Computed values

compound, space group, system, theory, remark, result
rock-salt InAs, Fm-3m, "Si substituting for In, 6.25% Si", DFT-HSE06, "doubtful: the k-mesh, or the interpolation on it, may be too coarse", average DOS within approximately ±0.4 eV of the Fermi level 0.445 states/eV per atom
orthorhombic CsAu₂P, #63, -, N12, doubtful, average electron effective mass 0.23 m0
monoclinic HfNiGe₂, #11, -, DFT-r2SCAN, -, cell volume per atom 16 Å³/atom
ScSeCl, -, "neutral selenium vacancy in a sheet, 36 atoms/cell", HSE12, doubtful, valence band maximum below the vacuum level 4.7 eV
triclinic Li₄Ta₇Nb₅O₃₂, #1, -, DFT-HSE06, -, computed energy gap 4.9 eV
hexagonal ScPt₂Zn(10-10), #194, 11.1 Å slab, DFT-HSE06, -, vacuum work function 4.1 eV
La3Pd2Ag, R-3c, "neutral La vacancy, 24-atom cell", DFT-PBEsol, -, average DOS within approximately ±0.4 eV of the Fermi level 0.867 states/eV per atom
monoclinic Rh₂Ni₅Al₇, #10, "neutral rhodium antisite on the aluminum site (site 4 of 4), 28 atoms/cell", DFT-PBEsol, -, average DOS within approximately ±0.4 eV of the Fermi level 0.521 states/eV per atom
CsCl-type PdAl, -, "manganese-for-palladium substitution, 1-in-16 replacement", DFT-r2SCAN, -, average DOS within approximately ±0.4 eV of the Fermi level 0.347 states/eV per atom
MnFeIr2Co2Ga2, P-4m2, -, PBEsol+DMFT, -, maximum PM-phase persistent d-shell moment 3.506 Bohr magnetons; maximum equal-time d-shell moment 3.684 Bohr magnetons
rhombohedral Fe₂Co₂Al(0001), #166, 4.1 Å slab, DFT-r2SCAN, -, average DOS within approximately ±0.2 eV of the Fermi level 0.759 states/eV per atom; spin polarization near the Fermi level -37.68 %; largest local spin magnetic moment μ_spin 3.048 Bohr magnetons
tetragonal SrMg₂InGe(100), #107, 4.5 Å slab, MVS, -, vacuum work function 2.9 eV